First-principles data

Crystal & Space group & System & Theory & Remark & Defect formation energy [eV] \\
\hline
orthorhombic ZrCuGa & Imm2 & neutral Cu_Zr (site 2 of 2), vs. pure elements, 24 atoms/cell & r²SCAN & - & 2.32 \\
tetragonal Cu4Hf3Sn4 & I-42m & neutral V_Cu, vs. pure elements, 33 atoms/cell & MACE-MPA-0+D3(BJ) (machine-learned potential) & - & 0.94 \\
Na2Pd3O4 & Immm & neutral O vacancy, 36-atom cell, from the pure elements & GGA-PBEsol & - & 2.87 \\
Ag12Zn3Ga & P4/mmm & neutral Ag-on-Zn antisite (site 1 of 2), 32-atom cell, from the pure elements & r²SCAN & - & 0.00 \\
cubic Hf4BC3 & Pm-3m & neutral V_Hf (next to 6 C), vs. pure elements, 32 atoms/cell & r²SCAN & - & 10.13 \\
monoclinic nickel monoboride & C2/c & neutral H_i, supercell size: 32 atoms, chemical potential limit: B-rich & r2SCAN+rVV10 & - & 1.30 \\
BaSrTe2 & P4/mmm & neutral Te vacancy (next to 2 Ba and 4 Sr), 32-atom cell, from the pure elements & r²SCAN & - & 4.66 \\
PtAu3 & Pmm2 & neutral Au vacancy (site 1 of 3), 32-atom cell, Pt-rich & r2SCAN+rVV10 & - & 0.60 \\
monoclinic ordered W0.25Mo0.75S0.75Se1.25 & Cm & neutral S_Mo (next to 2 S and 4 Se), vs. pure elements, 24 atoms/cell & r2SCAN+rVV10 & doubtful: it includes the strain energy of another functional's geometry & 5.61 \\
Cu14InGa & P4/mmm & neutral Cu vacancy (site 3 of 5), 32-atom cell, from the pure elements & rMS-RPBEl & doubtful: it includes the strain energy of another functional's geometry & 0.55 \\
hexagonal ordered W0.75Mo0.25S2 & P-6m2 & neutral W_Mo, vs. pure elements, 48 atoms/cell & LDA & doubtful: it includes the strain energy of another functional's geometry & 0.16 \\
monoclinic Co3C2Se2O10 & C2/m & neutral V_Co (site 2 of 2), vs. pure elements, 34 atoms/cell & AM05 & doubtful: it includes the strain energy of another functional's geometry & 1.13 \\
hexagonal La2PdAs2 & P6_3/mmc & neutral La_i, vs. pure elements, 30 atoms/cell & MACE-MPA-0 (machine-learned potential) & - & 1.89 \\
monoclinic ordered Y3Sc0.5In0.5N4 & P2/m & neutral Sc_i, vs. pure elements, 32 atoms/cell & vdW-DF3-opt2 & doubtful: it includes the strain energy of another functional's geometry & 4.05 \\
trigonal Nb3Mo3Al2C4 & P3m1 & neutral Al_i, vs. pure elements, 48 atoms/cell & GGA-PBEsol & doubtful: the cells may differ in a second way, such as a distortion that only some of them made, so their differences needn't come from the stated change & 2.59 \\
rhombohedral Sb3Se2 & R-3m & neutral Sb_i, supercell size: 35 atoms, chemical potential limit: Sb-rich & r2SCAN+D3(BJ) & - & 0.74 \\
orthorhombic Ni5Ge2 & Cccm & neutral V_Ge, supercell size: 28 atoms, chemical potential limit: Ni-rich & mBEEF & doubtful: it includes the strain energy of another functional's geometry & 1.86 \\
tetragonal Nb2Pt9Au & P4/mmm & neutral H_i, vs. pure elements, 24 atoms/cell & HSE06 & doubtful: it includes the strain energy of another functional's geometry & 0.36 \\
trigonal Mn2GeI6 & P-31m & neutral Cu_i, vs. pure elements, 27 atoms/cell & r²SCAN & not the ground state; doubtful: it includes the strain energy of another functional's geometry & 2.14 \\
Mg3ZrIr4 & P4/mmm & neutral Mg vacancy (site 1 of 3), 32-atom cell, from the pure elements & HSE06 & doubtful: it includes the strain energy of another functional's geometry & 4.42 \\
triclinic In2Ga2Al3Sb7 & P1 & neutral V_In (site 1 of 2), vs. pure elements, 28 atoms/cell & MACE-MPA-0 (machine-learned potential) & - & 1.48 \\
monoclinic Mg5Au6Ga & C2/m & neutral Ga_Mg (next to 8 Au), vs. pure elements, 24 atoms/cell & r²SCAN & - & 1.16 \\
tetragonal YGa6AlN8 & P-42m & neutral Al_i, vs. pure elements, 32 atoms/cell & MACE-MPA-0 (machine-learned potential) & doubtful & 2.37 \\
trigonal Ca9Sn3O2 & P-3m1 & neutral V_O, vs. pure elements, 28 atoms/cell & HSE06 & doubtful: it includes the strain energy of another functional's geometry & 6.62 \\